First-principles data

crystal; space group; system; method; remark; result
wurtzite GaP; P63mc; +4.5% shear strain between [1-100] and [0001]; GFN1-xTB (tight binding); -; "energy relative to the unstrained cell 4.559 meV/atom; shear stress 1.448 GPa"
Al2InAs3; Cmc21; +1.5% uniaxial strain along [001], other dimensions held; DFT-PBEsol; -; "energy relative to the unstrained cell 2.154 meV/atom; uniaxial stress, positive in tension 1.974 GPa"
AuAsS; Pca21; +3% biaxial strain in the (001) plane; rev-vdW-DF2; -; "energy relative to the unstrained cell 12.01 meV/atom; mean in-plane stress, positive in tension 2.810 GPa"
Si; Ia-3; +2.4% uniaxial strain along [001]; HISS; -; "energy relative to the unstrained cell 6.093 meV/atom; uniaxial stress, positive in tension 4.578 GPa"
Au3Ag2Zn; Cmmm; -1% uniaxial strain along [100]; PET-MAD-S 1.6 (machine-learned potential); -; "energy relative to the unstrained cell 0.262 meV/atom; uniaxial stress, positive in tension -0.486 GPa"
Ga6NP5; P3m1; +1% biaxial strain in the (0001) plane, other dimensions held; SCAN+rVV10; -; "energy relative to the unstrained cell 3.115 meV/atom; mean in-plane stress, positive in tension 2.111 GPa"
Sc4Ir3; R-3m; -0.5% uniaxial strain along [11-20]; PET-OMat-S (machine-learned potential); -; "energy relative to the unstrained cell 0.147 meV/atom; uniaxial stress, positive in tension -0.522 GPa"
LaAuSbBi; Pmm2; -3% uniaxial strain along [001], other dimensions held; PET-OMAD-S (machine-learned potential); -; "energy relative to the unstrained cell 6.791 meV/atom; uniaxial stress, positive in tension -2.857 GPa"
Pb5STe4; R-3m; +2.25% biaxial strain in the (11-20) plane, other dimensions held; GFN1-xTB (tight binding); -; "energy relative to the unstrained cell 20.16 meV/atom; mean in-plane stress, positive in tension 4.764 GPa"
Ag2Cu2Al; Imm2; -3% uniaxial strain along [100]; DFT-PBEsol; doubtful; energy relative to the unstrained cell 1.692 meV/atom
CdZn5Se4Te2; P31m; +1.6% biaxial strain in the (0001) plane, other dimensions held; Stillinger-Weber (force field); -; "energy relative to the unstrained cell 6.609 meV/atom; mean in-plane stress, positive in tension 2.505 GPa"
Sn7S2Se2Te3; C2/m; +3% uniaxial strain along [100]; DFT-PBEsol; -; "energy relative to the unstrained cell 6.075 meV/atom; uniaxial stress, positive in tension 2.212 GPa"
HfCoGe; Pnma; +2.4% biaxial strain in the (001) plane, other dimensions held; DFT-r2SCAN; doubtful; energy relative to the unstrained cell 19.12 meV/atom
chloranil (C6Cl4O2); -; +1.5% biaxial strain in the (001) plane, other dimensions held; rVV10; -; "energy relative to the unstrained cell 0.679 meV/atom; mean in-plane stress, positive in tension 0.415 GPa"
α-GeSe; -; +1.5% biaxial strain in the (001) plane; rev-vdW-DF2; -; "energy relative to the unstrained cell 1.169 meV/atom; mean in-plane stress, positive in tension 0.481 GPa"
36H-SiC; P3m1; +6.75% shear strain between [0001] and [11-20]; DFT-PBEsol; -; "energy relative to the unstrained cell 23.27 meV/atom; shear stress 10.62 GPa"
In8As3Sb5; C222; -2.4% uniaxial strain along [100], other dimensions held; PET-OMat-S (machine-learned potential); -; "energy relative to the unstrained cell 7.211 meV/atom; uniaxial stress, positive in tension -3.599 GPa"
Ag2VPO6; C2/m; -1% biaxial strain in the (100) plane; DFT-PBEsol; -; "energy relative to the unstrained cell 1.647 meV/atom; mean in-plane stress, positive in tension -1.933 GPa"
La3Pd2Ge4; C2/m; -0.5% uniaxial strain along [010]; MACE-MPA-0 (machine-learned potential); -; "energy relative to the unstrained cell 0.156 meV/atom; uniaxial stress, positive in tension -0.421 GPa"
Mn3FeAl4; P4/mmm; -1.5% uniaxial strain along [001]; PET-OMat-S (machine-learned potential); doubtful: it relaxed to a cell whose proportions differ from the given one's by over 8%; "energy relative to the unstrained cell 0.480 meV/atom; uniaxial stress, positive in tension -0.707 GPa"
YAuOS; Cmme; +2% biaxial strain in the (001) plane, other dimensions held; DFT-r2SCAN; -; "energy relative to the unstrained cell 9.208 meV/atom; mean in-plane stress, positive in tension 4.158 GPa"
Sn4Se3Te; Cmmm; +2.4% biaxial strain in the (010) plane, other dimensions held; DFT-PBEsol; -; "energy relative to the unstrained cell 13.57 meV/atom; mean in-plane stress, positive in tension 3.109 GPa"
HMnOI; Pmc21; -1% biaxial strain in the (010) plane; CHGNet 0.3.0 (machine-learned potential); -; "energy relative to the unstrained cell 0.402 meV/atom; mean in-plane stress, positive in tension -0.318 GPa"
NiAs-type MgTe; -; +1% uniaxial strain along [1-100]; MACE-MPA-0+D3(BJ) (machine-learned potential); -; "energy relative to the unstrained cell 0.518 meV/atom; uniaxial stress, positive in tension 0.655 GPa"